First-principles data

We ran r2SCAN on Tl2AgScI6 (Fm-3m) and found that its net magnetic moment μ is 0.00 μB per atom. We ran r2SCAN on Sc3SiN (Pm-3m) and found that its atomic volume is 16.2 A^3/atom.